r²SCAN+rVV10 gives body-centered cubic Na(100) on a cubic Ba3SnO(100) substrate a work of separation of 0.693 J/m², a shortest distance across of 3.08 Å and a contact potential of -0.285 eV.
r²SCAN+rVV10 gives Fd-3m HfW2(110) on P21/c Pt5Se4(001) a work of separation of 3.45 J/m², a shortest distance across of 2.48 Å and a contact potential of -1.63 eV.
r²SCAN+rVV10 predicts that B2 NdHg(110) on a tetragonal LaOF(001) substrate (remark: this method failed a lab check: work of separation) has a work of separation of 1.27 J/m².
r²SCAN+rVV10 gives orthorhombic PtGe2(101) on a cubic KCl(100) substrate (remark: this method failed a lab check: work of separation) a work of separation of 0.408 J/m².
r²SCAN+rVV10 predicts that cubic YZn(111) on a hexagonal Hf(0001) substrate has a work of separation of 3.06 J/m², a shortest distance across of 2.78 Å and a contact potential of -0.815 eV.
r²SCAN+rVV10 gives P4mm BaTiO3(110) on I-42d CuInS2(110) a work of separation of 1.21 J/m², a shortest distance across of 2.24 Å and an interface dipole of -1.11 eV.
r²SCAN+rVV10 gives cubic V3Si(100) on a cubic V3Ge(100) substrate a work of separation of 5.76 J/m², a shortest distance across of 2.31 Å and a contact potential of 0.698 eV.
r²SCAN+rVV10 gives I41/amd BaCu2O2(112) on Imma SiB3(010) a work of separation of 2.97 J/m², a shortest distance across of 1.53 Å and an interface dipole of -1.63 eV.
r²SCAN+rVV10 gives cubic MgAu(110) on a monoclinic Co2Al9(001) substrate, coincidence cell 2 a work of separation of 2.01 J/m², a shortest distance across of 2.51 Å and a contact potential of 0.0923 eV.
r²SCAN+rVV10 gives P63/mmc Sr(0001) on P-3m1 CaZn2As2(0001), fit 3 (remark: this method failed a lab check: work of separation) a work of separation of 1.66 J/m².
r²SCAN+rVV10 gives body-centered cubic Mo(111) on a layered perovskite Ca3Ti2O7(100) substrate (remark: this method failed a lab check: work of separation) a work of separation of 1.92 J/m².
r²SCAN+rVV10 gives a K(110)/KTaO3(110) (cubic perovskite structure) stack (remark: this method failed a lab check: a work of adhesion's change between two substrates) a work of separation of 0.790 J/m², a work of adhesion (at most twice the metal's surface energy) of 0.265 J/m² and a contact angle of 0 degrees.
r²SCAN+rVV10 gives hexagonal Re(0001) on a high-temperature BaGeO3(001) substrate (remark: this method failed a lab check: work of separation) a work of separation of 0.973 J/m².
r²SCAN+rVV10 predicts that double perovskite Ca3WO6(001) on a tetragonal CuGaS2(101) substrate has a work of separation of 1.16 J/m², a shortest distance across of 1.81 Å and an interface dipole of -2.77 eV.
r²SCAN+rVV10 gives rhombohedral RbNdO2(10-14) on a cubic Ge(111) substrate a work of separation of 0.960 J/m², a shortest distance across of 1.83 Å and an interface dipole of -2.67 eV.
r²SCAN+rVV10 predicts that cubic HoTl(100) on a cubic TiN(100) substrate has a work of separation of 2.14 J/m², a shortest distance across of 2.33 Å and a contact potential of 0.646 eV.
r²SCAN+rVV10 predicts that P63/mmc Nb4AlC3(0001) on P63mc CdS(0001)A (remark: this method failed a lab check: work of separation) has a work of separation of 2.75 J/m².
r²SCAN+rVV10 predicts that Pnma Co2Si(001) on R-3m B6As(10-11) (remark: this method failed a lab check: work of separation) has a work of separation of 3.01 J/m².
r²SCAN+rVV10 gives rhombohedral KLaO2(10-14) on a kesterite-type Cu2ZnSnS4(001) substrate a work of separation of 1.08 J/m² and a shortest distance across of 1.94 Å.
r²SCAN+rVV10 gives F-43m BN(110) on R-3m CdCN2(01-12) a work of separation of 1.51 J/m², a shortest distance across of 1.63 Å and an interface dipole of 2.63 eV.
r²SCAN+rVV10 predicts that tetragonal Ga2Te5(100) on an orthorhombic TaVO5(100) substrate has a work of separation of 0.103 J/m², a shortest distance across of 2.87 Å and an interface dipole of -0.479 eV.
r²SCAN+rVV10 gives Im-3m Nb(110) on P4/mcc TaTe4(100) a work of separation of 1.91 J/m², a shortest distance across of 2.65 Å and a contact potential of -0.134 eV.
r²SCAN+rVV10 predicts that hexagonal TaS2(0001) on a cubic TiN(100) substrate has a work of separation of 1.70 J/m², a shortest distance across of 2.56 Å and a contact potential of 3.36 eV.
r²SCAN+rVV10 gives body-centered cubic W(110) on a body-centered cubic K(110) substrate a work of separation of 1.18 J/m², a shortest distance across of 3.23 Å and a contact potential of 2.78 eV.
r²SCAN+rVV10 predicts that hexagonal PdTe(10-10) on a fcc Cu(111) substrate, coincidence cell 4 has a work of separation of 1.87 J/m², a shortest distance across of 2.50 Å and a contact potential of 0.0397 eV.
r²SCAN+rVV10 gives cubic BaO(100) on a cubic ZnSe(100) substrate, coincidence cell 2 a work of separation of 1.12 J/m², a shortest distance across of 1.93 Å and an interface dipole of -2.48 eV.
r²SCAN+rVV10 gives face-centered cubic Pt(111) on a hexagonal TaSi2(0001) substrate a work of separation of 5.31 J/m², a shortest distance across of 2.33 Å and a contact potential of 1.62 eV.
r²SCAN+rVV10 predicts that R-3m B6As(01-12) on I-42d CuGaS2(101) has a work of separation of 1.92 J/m², a shortest distance across of 1.84 Å and an interface dipole of -0.142 eV.
r²SCAN+rVV10 predicts that bct In(101) on a tetragonal NbPd3(001) substrate has a work of separation of 2.84 J/m², a shortest distance across of 2.71 Å and a contact potential of -0.719 eV.
r²SCAN+rVV10 gives tetragonal CoPt(100) on a cubic LaAlO3(110) substrate (remark: this method failed a lab check: work of separation) a work of separation of 1.67 J/m².
r²SCAN+rVV10 predicts that cubic YZn(100) on a chalcopyrite CaGeN2(100) substrate, coincidence cell 2 (remark: this method failed a lab check: work of separation) has a work of separation of 3.58 J/m².
r²SCAN+rVV10 predicts that a K(110)/N-terminated Ta2N(0001) (ε-Fe2N structure) stack has a work of separation of 1.05 J/m², a work of adhesion (at most twice the metal's surface energy) of 0.265 J/m², a contact angle of 0 degrees and a spacing of 2.19 Å.